First-principles data

When Ba3CO5 (space group I4/mcm) is calculated with r2SCAN, the total magnetic moment per atom is 0.00 Bohr magnetons per atom.
When LaO12Re3 (space group P63/m) is calculated with r2SCAN+rVV10, the total magnetic moment per atom is 0.00 Bohr magnetons per atom.
We ran r2SCAN on LaNi2Ru3 (space group P6/mmm) (remark: the magnetic order is undecided) and found that its total magnetic moment per atom is 0.18 Bohr magnetons per atom.
We ran r2SCAN+rVV10 on O2Ta2W3Zr2 (space group I4/mmm) and found that its total magnetic moment per atom is 0.00 Bohr magnetons per atom.
We ran r2SCAN on Mo2NRu2 (space group P63/mmc) and found that its total magnetic moment per atom is 0.00 Bohr magnetons per atom.
We ran r2SCAN on Cu3Se4V (space group Fmm2) and found that its total magnetic moment per atom is 0.00 Bohr magnetons per atom.
We ran r2SCANh on wurtzite-derived N3PZn2 and found that its total magnetic moment per atom is 0.00 Bohr magnetons per atom.
We ran r2SCAN on N14Sc8Ti7 (space group C2/m) and found that its total magnetic moment per atom is 0.00 Bohr magnetons per atom.
We ran HSE06 on SrNiSi4O10 (space group P4/ncc) and found that its total magnetic moment per atom is 0.12 Bohr magnetons per atom.
When B16WZr7 (space group R-3m) is calculated with r2SCAN, the total magnetic moment per atom is 0.00 Bohr magnetons per atom.
We ran PBE0 on CeO48Sn16TcZr6 (space group C2/m) (remark: the magnetic order is undecided) and found that its total magnetic moment per atom is 0.04 Bohr magnetons per atom.
We ran r2SCAN on In2P3N7 (space group C2) and found that its total magnetic moment per atom is 0.00 Bohr magnetons per atom.
We ran PBEsol on Bi2O7Sr2 (space group Imma) and found that its total magnetic moment per atom is 0.00 Bohr magnetons per atom.
When Ag15AlCd8Ge7MgSe32 (space group P1) is calculated with HSEsol, the total magnetic moment per atom is 0.00 Bohr magnetons per atom.
When Au10Hf5In2Zn3 (space group I4/mmm) is calculated with r2SCAN, the total magnetic moment per atom is 0.00 Bohr magnetons per atom.
When C40 Ge2Ta is calculated with r2SCAN, the total magnetic moment per atom is 0.00 Bohr magnetons per atom.